Simulation summary

Compound; Symmetry; Method; Result
rubidium silver fluoride (Rb₂AgF₆); No. 139; DFT (r2SCAN); "average Bader volume of Rb 25.0 Å3; average Bader volume of Ag 10.7 Å3; average Bader volume of F 16.0 Å3"
C₁₅H₁₇NO₂S; No. 2; r²SCAN+rVV10; "average Bader volume of C 10.6 Å3; average Bader volume of H 6.6 Å3; average Bader volume of O 18.0 Å3; average Bader volume of N 13.3 Å3; average Bader volume of S 5.7 Å3"